isolated P⁰–Cd⁰ atom pair, lowest-energy state found, with respect to the isolated atoms; scalar-relativistic Hartree-Fock (remark: not checked against measurements); pair potential V(r) at r = 1.2 Å 48.43 eV; pair potential V(r) at r = 1.3 Å 33.04 eV; pair potential V(r) at r = 1.4 Å 22.89 eV; pair potential V(r) at r = 1.5 Å 16.00 eV; pair potential V(r) at r = 1.6 Å 11.22 eV; pair potential V(r) at r = 1.8 Å 5.578 eV
an isolated pair of neutral Y and Lu atoms, lowest electronic state found, relative to the separate atoms; scalar-relativistic r²SCAN (remark: not checked against measurements); pair potential V(r) at r = 2.4 Å -0.554 eV; pair potential V(r) at r = 2.6 Å -1.151 eV
an isolated pair of neutral Be and Mn atoms, lowest electronic state found, relative to the separate atoms; scalar-relativistic Hartree-Fock (remark: not checked against measurements); pair potential V(r) at r = 0.8 Å 53.05 eV; pair potential V(r) at r = 0.9 Å 33.83 eV; pair potential V(r) at r = 1 Å 22.67 eV; pair potential V(r) at r = 1.1 Å 16.10 eV; pair potential V(r) at r = 1.2 Å 11.99 eV; pair potential V(r) at r = 1.3 Å 9.196 eV
isolated Ir⁰–Au⁰ atom pair, lowest-energy state found, with respect to the isolated atoms; scalar-relativistic CCSD(T) (remark: not checked against measurements; lacks spin-orbit coupling, which matters here); pair potential V(r) at r = 2.4 Å -2.015 eV
isolated F⁰–Hg⁰ atom pair, lowest-energy state found, with respect to the isolated atoms; scalar-relativistic ωB97M-V (remark: not checked against measurements); pair potential V(r) at r = 2 Å -1.597 eV
isolated H⁰–Mo⁰ atom pair, lowest-energy state found, with respect to the isolated atoms; scalar-relativistic Hartree-Fock (remark: not checked against measurements); pair potential V(r) at r = 0.05 Å 8006.4 eV; pair potential V(r) at r = 0.07 Å 5012.8 eV; pair potential V(r) at r = 0.1 Å 2935.9 eV; pair potential V(r) at r = 0.125 Å 2038.1 eV; pair potential V(r) at r = 0.15 Å 1479.7 eV; pair potential V(r) at r = 0.2 Å 863.0 eV
isolated Ni⁰–Pd⁰ atom pair, lowest-energy state found, with respect to the isolated atoms; scalar-relativistic ωB97M-V (remark: not checked against measurements); pair potential V(r) at r = 0.7 Å 572.8 eV; pair potential V(r) at r = 0.8 Å 333.5 eV; pair potential V(r) at r = 0.9 Å 203.1 eV; pair potential V(r) at r = 1 Å 126.4 eV; pair potential V(r) at r = 1.1 Å 78.95 eV; pair potential V(r) at r = 1.2 Å 49.22 eV
isolated He⁰–Mg⁰ atom pair, lowest-energy state found, with respect to the isolated atoms; scalar-relativistic r²SCAN (remark: not checked against measurements); pair potential V(r) at r = 3.25 Å 0.059 eV
isolated Ag⁰–Ta⁰ atom pair, lowest-energy state found, with respect to the isolated atoms; scalar-relativistic PBE0 (remark: not checked against measurements; lacks spin-orbit coupling, which matters here); pair potential V(r) at r = 1.8 Å 6.114 eV; pair potential V(r) at r = 2 Å 1.761 eV; pair potential V(r) at r = 2.2 Å -0.262 eV; pair potential V(r) at r = 2.4 Å -1.132 eV
isolated Te⁰–Lu⁰ atom pair, lowest-energy state found, with respect to the isolated atoms; scalar-relativistic PBE0 (remark: not checked against measurements); pair potential V(r) at r = 1.5 Å 37.01 eV; pair potential V(r) at r = 1.6 Å 24.65 eV; pair potential V(r) at r = 1.8 Å 9.383 eV; pair potential V(r) at r = 2 Å 1.676 eV; pair potential V(r) at r = 2.2 Å -2.058 eV; pair potential V(r) at r = 2.4 Å -3.620 eV
an isolated pair of neutral Ar and V atoms, lowest electronic state found, relative to the separate atoms; scalar-relativistic LDA (remark: not checked against measurements); pair potential V(r) at r = 1.1 Å 50.89 eV; pair potential V(r) at r = 1.2 Å 34.12 eV; pair potential V(r) at r = 1.3 Å 22.96 eV; pair potential V(r) at r = 1.4 Å 15.36 eV; pair potential V(r) at r = 1.5 Å 10.11 eV; pair potential V(r) at r = 1.6 Å 6.439 eV
isolated Rb⁰–Sn⁰ atom pair, lowest-energy state found, with respect to the isolated atoms; scalar-relativistic ωB97M-V (remark: not checked against measurements); pair potential V(r) at r = 2.2 Å 2.944 eV; pair potential V(r) at r = 2.4 Å 1.271 eV; pair potential V(r) at r = 2.6 Å -0.031 eV; pair potential V(r) at r = 2.8 Å -0.775 eV
isolated Fe⁰–Cu⁰ atom pair, lowest-energy state found, with respect to the isolated atoms; scalar-relativistic PBE0 (remark: not checked against measurements); pair potential V(r) at r = 2 Å -0.629 eV
isolated Br⁰–Pt⁰ atom pair, lowest-energy state found, with respect to the isolated atoms; scalar-relativistic PBE0 (remark: not checked against measurements; lacks spin-orbit coupling, which matters here); pair potential V(r) at r = 1.8 Å 1.061 eV; pair potential V(r) at r = 2 Å -2.148 eV; pair potential V(r) at r = 2.2 Å -3.020 eV
isolated La⁰–Ta⁰ atom pair, lowest-energy state found, with respect to the isolated atoms; scalar-relativistic Hartree-Fock (remark: not checked against measurements); pair potential V(r) at r = 0.9 Å 498.2 eV; pair potential V(r) at r = 1 Å 317.2 eV
isolated Cl⁰–Ag⁰ atom pair, lowest-energy state found, with respect to the isolated atoms; scalar-relativistic LDA (remark: not checked against measurements); pair potential V(r) at r = 0.6 Å 831.9 eV; pair potential V(r) at r = 0.7 Å 501.1 eV; pair potential V(r) at r = 0.8 Å 294.8 eV; pair potential V(r) at r = 0.9 Å 175.6 eV; pair potential V(r) at r = 1 Å 107.3 eV; pair potential V(r) at r = 1.1 Å 66.93 eV